When the BaMgCrF7(100) surface (space group P2_1/c, monoclinic) is calculated with r2SCAN+U, the specific surface energy is 0.6 J/m².